Calculated properties

hafnon (HfSiO₄), Gd(Si) | DD-RSH-CAM (remark: a charge may not be stable; this method missed its lab check; 4f levels left out) | charge-state transition level (1+/0) referenced to the VBM: 2.79 eV | charge-state transition level (1+/0) under the CBM: 6.10 eV | charge-state transition level (0/1-) referenced to the VBM: 3.00 eV | charge-state transition level (0/1-) under the CBM: 5.90 eV
hexagonal GaN, F(N)–S(N) complex, minimum-energy configuration at every charge state | DD-r²SCAN (remark: the pair may not be bound; its two charges lie on unlike sites or axes; not checked against measurements) | charge-state transition level (3+/1+) referenced to the VBM: 2.06 eV | d(E_T − E_V)/dp, +3/+1 level: -6 meV/GPa | shift per unit pressure of the (+3/+1) trap depth measured from the conduction band edge, E_C − E_T: 44 meV/GPa
sphalerite (ZnS), Tiᵢ | DD-RSH-CAM (remark: a lower state may be missing; less sure for a partly filled d or f shell; the guest may have taken a host atom's site; this method missed its lab check) | charge-state transition level (1+/0) referenced to the VBM: 3.94 eV | charge-state transition level (1+/0) under the CBM: 0.16 eV
zinc-blende ZnTe, Ir(Zn) | hybrid DFT (HSE06) (remark: spin-orbit coupling matters here, and is left out; less sure for a partly filled d or f shell) | charge-state transition level (1+/0) referenced to the VBM: 0.31 eV | charge-state transition level (1+/0) under the CBM: 2.01 eV | charge-state transition level (0/1-) referenced to the VBM: 1.33 eV | charge-state transition level (0/1-) under the CBM: 0.99 eV
alpha-Al₂O₃ in R-3c, Cl(O)–N(O) complex, minimum-energy configuration at every charge state | DFT (r2SCAN) (remark: its two charges lie on unlike sites or axes; not checked against measurements) | charge-state transition level (1+/0) referenced to the VBM: 1.91 eV | d(E_T − E_V)/dp, +1/0 level: 1 meV/GPa | shift per unit pressure of the (+1/0) trap depth measured from the conduction band edge, E_C − E_T: 48 meV/GPa
alpha-quartz SiO₂ in P3₂21, N(O)–Fᵢ complex, spin-polarized, total moment 1 μB at charge state +1 and 0 μB at charge state 0 | HISS (remark: this method missed its lab check) | charge-state transition level (1+/0) referenced to the VBM: 2.32 eV | charge-state transition level (1+/0) under the CBM: 6.66 eV
rutile SnO2 in P42/mnm, Ni on Sn's site, net spin 0 μB at charge 0 and 1 μB at charge -1, in a metastable form at charge -1 | DD-r²SCAN (remark: a lower electronic state was found) | charge-state transition level (0/1-) referenced to the VBM: 1.52 eV | charge-state transition level (0/1-) under the CBM: 2.47 eV
hexagonal MoTe₂, Sn(Mo) | G₀W₀@r²SCAN + r²SCAN+rVV10 relaxation energies (remark: a charge may not be stable; not converged with the cell's size; not checked against measurements) | charge-state transition level (1-/2-) referenced to the VBM: 0.82 eV
bixbyite In₂O₃, C(O)–W(In) complex, minimum-energy configuration at every charge state | hybrid DFT (HSE06) (remark: not checked against measurements) | charge-state transition level (3+/1+) referenced to the VBM: 1.81 eV
α-quartz GeO₂, Cd(Ge) | DD-RSH-CAM (remark: a charge may not be stable; the host's gap may be too wide) | charge-state transition level (1+/0) referenced to the VBM: 4.03 eV | charge-state transition level (1+/0) under the CBM: 4.35 eV | charge-state transition level (0/1-) referenced to the VBM: 4.18 eV | charge-state transition level (0/1-) under the CBM: 4.19 eV
GaAl₃P₄ in P-43m, Be(Ga), alloy with an ordered atomic arrangement | r²SCAN with HSE06 band edges + a hydrogenic model with r²SCAN's band mass (remark: this method missed its lab check) | charge-state transition level (0/1-) referenced to the VBM: 0.12 eV | charge-state transition level (0/1-) under the CBM: 2.19 eV
Ge₄Se₃S in P-1, Mo(Ge), at the 2i position of the ordered alloy, a site surrounded by 1 S and 2 Se atoms at 2.53 Å on average | G₀W₀@r²SCAN + r²SCAN+rVV10 relaxation energies (remark: less sure for a partly filled d or f shell; a charge may not be stable; not converged with the cell's size; not checked against measurements) | charge-state transition level (1-/2-) referenced to the VBM: 1.25 eV
Cu2O in Pn-3m, interstitial H, net spin 1 μB at charge 0 and 0 μB at charge -1, in a metastable form at charge -1 | DD-r²SCAN | charge-state transition level (0/1-) referenced to the VBM: 1.74 eV | charge-state transition level (0/1-) under the CBM: 0.40 eV
4H-SiC, Mg(Si)–Si(C) complex, on the quasi-cubic site of C and the quasi-cubic site of Si, net spin 1 μB at charge +3 and 2 μB at charge +2 | DD-r²SCAN (remark: it has rearranged away from the named sites; one charge is never the lowest (negative U)) | charge-state transition level (3+/2+) referenced to the VBM: 1.33 eV | charge-state transition level (3+/2+) under the CBM: 2.17 eV
monoclinic Ga₂O₃, N(O)–Zn(Ga) complex, minimum-energy configuration at every charge state | hybrid DFT (HSE06) (remark: the pair may not be bound; its two charges lie on unlike sites or axes; not checked against measurements) | charge-state transition level (1-/2-) referenced to the VBM: 3.12 eV | d(E_T − E_V)/dp, -1/-2 level: 19 meV/GPa | shift per unit pressure of the (-1/-2) trap depth measured from the conduction band edge, E_C − E_T: 28 meV/GPa
excess Ir atom in a SiC:H dielectric with 42% H, averaged over the lowest-energy site in each cell | HSE06 on r²SCAN geometries (remark: not checked against measurements; the glass is a bond-switching model; charge or spin leaves the guest in some cells) | charge-state transition level (1+/0) referenced to the VBM: 1.02 eV | charge-state transition level (0/1-) referenced to the VBM: 1.75 eV